Simulation summary

We ran LC-ωPBE + transition-state theory with a kT/h prefactor on a threefold As with two Ga and one As neighbour, carrying a dangling bond, near the interface of Al$_{2}$O$_{3}$ on As-terminated GaAs(001) (1.2 Å into the GaAs from interface 1, the upper As-terminated (001) face of GaAs against Al2O3, total charge 0, reaction: As• + H2O → As-OH + H) (remark: one path at one site in one model; the released atom ends up bonded, not free; not checked against measurements) and found that its log10 k$_{f}$ (k$_{f}$ in s⁻¹, ZPE-corrected) at 125 °C is 3.4, its log10 k$_{f}$ (k$_{f}$ in s⁻¹, ZPE-corrected) at 400 °C is 7.5, its log10 of the ZPE-corrected reverse rate constant in s⁻¹ at 125 °C is -1.3 and its log10 of the ZPE-corrected reverse rate constant in s⁻¹ at 400 °C is 4.7.
We ran HISS + transition-state theory with a kT/h prefactor on O vacancy in the vicinity of the a-InGaZnO$_{4}$/a-SiO$_{2}$ interface (model no. 2) (0.5 Å into the amorphous InGaZnO4 from interface 2, total charge 0, reaction: the O vacancy + H2 → 2 H on its cations) (remark: one path at one site in one model; not checked against measurements) and found that its log10 k$_{f}$ (k$_{f}$ in s⁻¹, ZPE-corrected) at 125 °C is -2.6, its log10 k$_{f}$ (k$_{f}$ in s⁻¹, ZPE-corrected) at 400 °C is 4.0, its log10 of the ZPE-corrected reverse rate constant in s⁻¹ at 125 °C is -14.6 and its log10 of the ZPE-corrected reverse rate constant in s⁻¹ at 400 °C is -3.1.
When the •Ga≡As3 defect near the Al$_{2}$O$_{3}$/In$_{0.5}$Ga$_{0.5}$As(110) interface (0.8 Å into the In0.5Ga0.5As from interface 2, the lower (110) face of In0.5Ga0.5As against Al2O3, total charge 0, reaction: Ga-H → bare Ga + H in a nearby bond) is calculated with HISS + transition-state theory with a kT/h prefactor (remark: one path at one site in one model; the bonds that change differ from those named; not checked against measurements), the log10 k$_{f}$ (k$_{f}$ in s⁻¹, ZPE-corrected) at 125 °C is -7.7 and the log10 k$_{f}$ (k$_{f}$ in s⁻¹, ZPE-corrected) at 400 °C is 1.0.
When a Si dangling bond (backed by three Si, a centre of the Pb family) near the interface of SiO$_{2}$ on (001)-oriented Si (0.9 Å into the Si from interface 1, total charge 0, reaction: Si-H + H′2 → Si-H′ + HH′) is calculated with r2SCAN + transition-state theory with a kT/h prefactor (remark: one path at one site in one model; the same calculation in HSE06 missed its lab check), the log10 k$_{f}$ (k$_{f}$ in s⁻¹, ZPE-corrected) at 125 °C is -20.3, the log10 k$_{f}$ (k$_{f}$ in s⁻¹, ZPE-corrected) at 400 °C is -6.5, the log10 of the ZPE-corrected reverse rate constant in s⁻¹ at 125 °C is -18.3 and the log10 of the ZPE-corrected reverse rate constant in s⁻¹ at 400 °C is -5.3.
We ran r2SCAN+rVV10 + transition-state theory with a kT/h prefactor on host Si-O bond close to the interface of an amorphous HfO$_{2}$ film on amorphous SiO$_{2}$ (1.3 Å into the amorphous SiO2 from interface 1, total charge 0, reaction: among the atoms of Si-O + NH3, a step that breaks Hf-O, Hf-O, Si-O, Si-N and N-H and forms Si-N and O-H) (remark: one path at one site in one model; a more direct path may be much lower; may include a change elsewhere in the stack; not checked against measurements) and found that its log10 k$_{f}$ (k$_{f}$ in s⁻¹, ZPE-corrected) at 125 °C is -4.5, its log10 k$_{f}$ (k$_{f}$ in s⁻¹, ZPE-corrected) at 400 °C is 2.8, its log10 of the ZPE-corrected reverse rate constant in s⁻¹ at 125 °C is 1.3 and its log10 of the ZPE-corrected reverse rate constant in s⁻¹ at 400 °C is 6.3.
We ran HISS + transition-state theory with a kT/h prefactor on V_O near the a-Al$_{2}$O$_{3}$/a-SiO$_{2}$ interface (0.9 Å into the amorphous SiO2 from interface 1, total charge 0, reaction: Si-Si + HF → Si-F + H-Si) (remark: one path at one site in one model; not checked against measurements) and found that its log10 k$_{f}$ (k$_{f}$ in s⁻¹, ZPE-corrected) at 125 °C is -11.1, its log10 k$_{f}$ (k$_{f}$ in s⁻¹, ZPE-corrected) at 400 °C is -1.0, its log10 of the ZPE-corrected reverse rate constant in s⁻¹ at 125 °C is -11.6 and its log10 of the ZPE-corrected reverse rate constant in s⁻¹ at 400 °C is -1.3.
When an unsaturated bond on a Si atom bonded to three O atoms, close to the interface of SiO$_{2}$ on Si$_{0.75}$Ge$_{0.25}$(110) strained to match Si (4.3 Å into the amorphous SiO2 from interface 2, total charge 0, reaction: Si-F + H2O → Si-OH + HF) is calculated with RPBE + transition-state theory with a kT/h prefactor (remark: one path at one site in one model; not checked against measurements), the log10 k$_{f}$ (k$_{f}$ in s⁻¹, ZPE-corrected) at 125 °C is -1.0, the log10 k$_{f}$ (k$_{f}$ in s⁻¹, ZPE-corrected) at 400 °C is 4.9, the log10 of the ZPE-corrected reverse rate constant in s⁻¹ at 125 °C is 5.0 and the log10 of the ZPE-corrected reverse rate constant in s⁻¹ at 400 °C is 8.5.
When a regular O atom near the interface of amorphous SiO2 on rutile SnO2(101) (5.8 Å into the amorphous SiO2 from interface 1, total charge +1, reaction: O-H → H on another O, sought towards the channel's middle) is calculated with HISS + transition-state theory with a kT/h prefactor (remark: one path at one site in one model; not checked against measurements), the log10 k$_{f}$ (k$_{f}$ in s⁻¹, ZPE-corrected) at 125 °C is 6.7, the log10 k$_{f}$ (k$_{f}$ in s⁻¹, ZPE-corrected) at 400 °C is 9.5, the log10 of the ZPE-corrected reverse rate constant in s⁻¹ at 125 °C is 0.3 and the log10 of the ZPE-corrected reverse rate constant in s⁻¹ at 400 °C is 5.7.
When a N3≡Ga• dangling bond near the SiO$_{2}$/Al$_{0.25}$Ga$_{0.75}$N polar-face interfaces (0.6 Å into the Al0.25Ga0.75N from interface 1, the metal face, (0001), of Al0.25Ga0.75N against SiO2, total charge 0, reaction: Ga• + H2O → Ga-OH + H) is calculated with r2SCAN+rVV10 + transition-state theory with a kT/h prefactor (remark: one path at one site in one model; the released atom ends up bonded, not free; more than one step, with one saddle converged; not checked against measurements), the log10 k$_{f}$ (k$_{f}$ in s⁻¹, ZPE-corrected) at 125 °C is -5.1 and the log10 k$_{f}$ (k$_{f}$ in s⁻¹, ZPE-corrected) at 400 °C is 2.5.
When a germanium dangling bond with two Si back-bonds and one Ge back-bond near the SiO$_{2}$/Si$_{0.5}$Ge$_{0.5}$(001) interface, Si$_{0.5}$Ge$_{0.5}$ relaxed (0.5 Å into the Si0.5Ge0.5 from interface 2, total charge 0, reaction: Ge-H + H′2 → Ge-H′ + HH′) is calculated with HISS + transition-state theory with a kT/h prefactor (remark: one path at one site in one model; the same calculation in HSE06 missed its lab check), the log10 k$_{f}$ (k$_{f}$ in s⁻¹, ZPE-corrected) at 125 °C is -18.6, the log10 k$_{f}$ (k$_{f}$ in s⁻¹, ZPE-corrected) at 400 °C is -5.5, the log10 of the ZPE-corrected reverse rate constant in s⁻¹ at 125 °C is -18.7 and the log10 of the ZPE-corrected reverse rate constant in s⁻¹ at 400 °C is -5.6.
When an N dangling bond (backed by two Ga and one Al) near the interface of Si3N4 on the polar faces of Al0.25Ga0.75N (1.0 Å into the Al0.25Ga0.75N from interface 2, the N face, (000-1), of Al0.25Ga0.75N against Si3N4, total charge 0, reaction: N-H → bare N + H on a nearby anion) is calculated with HSE06 + transition-state theory with a kT/h prefactor (remark: one path at one site in one model; the bonds that change differ from those named; not checked against measurements), the log10 k$_{f}$ (k$_{f}$ in s⁻¹, ZPE-corrected) at 125 °C is 5.7, the log10 k$_{f}$ (k$_{f}$ in s⁻¹, ZPE-corrected) at 400 °C is 8.8, the log10 of the ZPE-corrected reverse rate constant in s⁻¹ at 125 °C is -0.9 and the log10 of the ZPE-corrected reverse rate constant in s⁻¹ at 400 °C is 5.0.
When the •Ge≡Ge3 defect near the Al$_{2}$O$_{3}$/Ge(001) interface (0.7 Å into the Ge from interface 1, the upper (001) face of Ge against Al2O3, total charge 0, reaction: Ge• + NH3 → Ge-NH2 + H) is calculated with HISS + transition-state theory with a kT/h prefactor (remark: one path at one site in one model; the bonds that change differ from those named; the released atom ends up bonded, not free; a carrier stays in the bands, so the reacting atoms have another charge; not checked against measurements), the log10 k$_{f}$ (k$_{f}$ in s⁻¹, ZPE-corrected) at 125 °C is -4.0, the log10 k$_{f}$ (k$_{f}$ in s⁻¹, ZPE-corrected) at 400 °C is 3.1, the log10 of the ZPE-corrected reverse rate constant in s⁻¹ at 125 °C is -8.5 and the log10 of the ZPE-corrected reverse rate constant in s⁻¹ at 400 °C is 0.5.
We ran HSE06 + transition-state theory with a kT/h prefactor on an intact Ge–O bond near the interface between GeO$_{2}$ and Ge(001) (1.4 Å into the amorphous GeO2 from interface 1, total charge 0, reaction: Ge-O + H2 → Ge-H + H-O) (remark: one path at one site in one model; may include a change elsewhere in the stack; not checked against measurements) and found that its log10 k$_{f}$ (k$_{f}$ in s⁻¹, ZPE-corrected) at 125 °C is -6.6, its log10 k$_{f}$ (k$_{f}$ in s⁻¹, ZPE-corrected) at 400 °C is 1.6, its log10 of the ZPE-corrected reverse rate constant in s⁻¹ at 125 °C is -8.0 and its log10 of the ZPE-corrected reverse rate constant in s⁻¹ at 400 °C is 0.8.